Formula, Symmetry, Theory, Result
CaY2S3, Immm, r²SCAN, plasma frequency 5.08 eV; rms Fermi velocity 7.88 ×10⁵ m/s; resistivity times mean free path 15.6 ×10⁻¹⁶ Ω m²; lowest plasma frequency 4.23 eV; highest plasma frequency 5.55 eV; resistivity times mean free path along best axis 13.8 ×10⁻¹⁶ Ω m²
Sc4AuGeC2, P-6m2, r²SCAN, plasma frequency 3.45 eV; rms Fermi velocity 4.99 ×10⁵ m/s; resistivity times mean free path 24.1 ×10⁻¹⁶ Ω m²; lowest plasma frequency 0.88 eV; highest plasma frequency 4.18 eV; resistivity times mean free path along best axis 16.7 ×10⁻¹⁶ Ω m²
ordered Zr0.5Ti0.5Al, "P4/mmm, #123", r²SCAN, plasma frequency 3.74 eV; rms Fermi velocity 4.56 ×10⁵ m/s; resistivity times mean free path 17.5 ×10⁻¹⁶ Ω m²; lowest plasma frequency 3.63 eV; highest plasma frequency 3.79 eV; resistivity times mean free path along best axis 17.4 ×10⁻¹⁶ Ω m²
ScZr2Ni4Si4, Immm, r²SCAN, plasma frequency 2.36 eV; rms Fermi velocity 2.23 ×10⁵ m/s; resistivity times mean free path 24.7 ×10⁻¹⁶ Ω m²; lowest plasma frequency 1.65 eV; highest plasma frequency 2.77 eV; resistivity times mean free path along best axis 17.0 ×10⁻¹⁶ Ω m²
NiPd2Cu, "Fm-3m, #225", r²SCAN, plasma frequency 5.44 eV; rms Fermi velocity 3.92 ×10⁵ m/s; resistivity times mean free path 9.43 ×10⁻¹⁶ Ω m²; spin polarisation of current 45 %
BaGa4Ge3, "P4/mmm, #123", r²SCAN, plasma frequency 5.91 eV; rms Fermi velocity 10.1 ×10⁵ m/s; resistivity times mean free path 15.2 ×10⁻¹⁶ Ω m²; lowest plasma frequency 2.50 eV; highest plasma frequency 7.01 eV; resistivity times mean free path along best axis 11.0 ×10⁻¹⁶ Ω m²
Sr2AuSn, "P4/mmm, #123", r²SCAN, plasma frequency 4.93 eV; rms Fermi velocity 8.17 ×10⁵ m/s; resistivity times mean free path 17.6 ×10⁻¹⁶ Ω m²; lowest plasma frequency 2.75 eV; highest plasma frequency 5.72 eV; resistivity times mean free path along best axis 13.0 ×10⁻¹⁶ Ω m²
Y10RuIn3, "P63/mmc, #194", r²SCAN, plasma frequency 1.37 eV; rms Fermi velocity 1.59 ×10⁵ m/s; resistivity times mean free path 46.8 ×10⁻¹⁶ Ω m²; lowest plasma frequency 1.06 eV; highest plasma frequency 1.50 eV; resistivity times mean free path along best axis 39.1 ×10⁻¹⁶ Ω m²
NiAuSb4, "P21/c, #14", r²SCAN, plasma frequency 4.13 eV; rms Fermi velocity 5.45 ×10⁵ m/s; resistivity times mean free path 16.9 ×10⁻¹⁶ Ω m²; lowest plasma frequency 4.05 eV; highest plasma frequency 4.27 eV; resistivity times mean free path along best axis 15.8 ×10⁻¹⁶ Ω m²
Au8In2Sb, "P-1, #2", r²SCAN, plasma frequency 5.50 eV; rms Fermi velocity 8.99 ×10⁵ m/s; resistivity times mean free path 15.3 ×10⁻¹⁶ Ω m²; lowest plasma frequency 4.62 eV; highest plasma frequency 6.27 eV; resistivity times mean free path along best axis 11.9 ×10⁻¹⁶ Ω m²
Ti2IrPt, "P4/mmm, #123", r²SCAN, plasma frequency 4.63 eV; rms Fermi velocity 4.03 ×10⁵ m/s; resistivity times mean free path 10.1 ×10⁻¹⁶ Ω m²; lowest plasma frequency 3.53 eV; highest plasma frequency 5.09 eV; resistivity times mean free path along best axis 8.64 ×10⁻¹⁶ Ω m²
LaMnRhSi2, I-4m2, r²SCAN, plasma frequency 2.12 eV; rms Fermi velocity 2.69 ×10⁵ m/s; resistivity times mean free path 32.3 ×10⁻¹⁶ Ω m²; lowest plasma frequency 2.05 eV; highest plasma frequency 2.25 eV; resistivity times mean free path along best axis 26.3 ×10⁻¹⁶ Ω m²
Hf2IrZn, "P4/mmm, #123", r²SCAN, plasma frequency 4.57 eV; rms Fermi velocity 5.39 ×10⁵ m/s; resistivity times mean free path 13.1 ×10⁻¹⁶ Ω m²; lowest plasma frequency 3.50 eV; highest plasma frequency 5.03 eV; resistivity times mean free path along best axis 11.4 ×10⁻¹⁶ Ω m²
Ca3PdSn3Bi2, "P-62m, #189", r2SCAN+rVV10, plasma frequency 4.30 eV; rms Fermi velocity 6.72 ×10⁵ m/s; resistivity times mean free path 19.3 ×10⁻¹⁶ Ω m²; lowest plasma frequency 3.64 eV; highest plasma frequency 4.59 eV; resistivity times mean free path along best axis 17.4 ×10⁻¹⁶ Ω m²
ZrRhIrIn, "F-43m, #216", r²SCAN, plasma frequency 4.13 eV; rms Fermi velocity 3.97 ×10⁵ m/s; resistivity times mean free path 12.8 ×10⁻¹⁶ Ω m²; spin polarisation of current 27 %
MnICl3, P21/c, r2SCAN+U+rVV10, plasma frequency 0.66 eV; rms Fermi velocity 1.37 ×10⁵ m/s; resistivity times mean free path 170 ×10⁻¹⁶ Ω m²; lowest plasma frequency 0.37 eV; highest plasma frequency 0.90 eV; resistivity times mean free path along best axis 93.8 ×10⁻¹⁶ Ω m²
LaY2HfN4, "P2/m, #10", r²SCAN, plasma frequency 4.64 eV; rms Fermi velocity 8.71 ×10⁵ m/s; resistivity times mean free path 20.0 ×10⁻¹⁶ Ω m²; lowest plasma frequency 4.43 eV; highest plasma frequency 4.78 eV; resistivity times mean free path along best axis 19.1 ×10⁻¹⁶ Ω m²
Ag2GeSbSe4, "Pmn21, #31", r2SCAN+rVV10, plasma frequency 3.60 eV; rms Fermi velocity 5.10 ×10⁵ m/s; resistivity times mean free path 20.3 ×10⁻¹⁶ Ω m²; lowest plasma frequency 3.35 eV; highest plasma frequency 4.06 eV; resistivity times mean free path along best axis 17.4 ×10⁻¹⁶ Ω m²
Lu2Rh2O7, "Fd-3m, #227", r²SCAN, plasma frequency 1.53 eV; rms Fermi velocity 1.97 ×10⁵ m/s; resistivity times mean free path 43.0 ×10⁻¹⁶ Ω m²; spin polarisation of current -100 %
Nb5PdPt4, "P4/mmm, #123", r²SCAN, plasma frequency 5.85 eV; rms Fermi velocity 5.96 ×10⁵ m/s; resistivity times mean free path 9.33 ×10⁻¹⁶ Ω m²; lowest plasma frequency 4.56 eV; highest plasma frequency 6.40 eV; resistivity times mean free path along best axis 8.27 ×10⁻¹⁶ Ω m²
Ca3Rh7Ga2, "R-3m, #166", r²SCAN, plasma frequency 2.69 eV; rms Fermi velocity 3.59 ×10⁵ m/s; resistivity times mean free path 26.7 ×10⁻¹⁶ Ω m²; lowest plasma frequency 1.90 eV; highest plasma frequency 3.01 eV; resistivity times mean free path along best axis 22.0 ×10⁻¹⁶ Ω m²
LaBiScO2, Cmcm, r²SCAN, plasma frequency 4.52 eV; rms Fermi velocity 10.9 ×10⁵ m/s; resistivity times mean free path 26.3 ×10⁻¹⁶ Ω m²; lowest plasma frequency 0.27 eV; highest plasma frequency 5.59 eV; resistivity times mean free path along best axis 17.2 ×10⁻¹⁶ Ω m²
VPt9Al2, "P4/mmm, #123", r²SCAN, plasma frequency 3.80 eV; rms Fermi velocity 3.57 ×10⁵ m/s; resistivity times mean free path 13.3 ×10⁻¹⁶ Ω m²; lowest plasma frequency 3.36 eV; highest plasma frequency 4.01 eV; resistivity times mean free path along best axis 11.9 ×10⁻¹⁶ Ω m²
Sr3BiO6, "R-3, #148", r²SCAN, plasma frequency 0.72 eV; rms Fermi velocity 0.77 ×10⁵ m/s; resistivity times mean free path 82.3 ×10⁻¹⁶ Ω m²; lowest plasma frequency 0.60 eV; highest plasma frequency 0.77 eV; resistivity times mean free path along best axis 75.4 ×10⁻¹⁶ Ω m²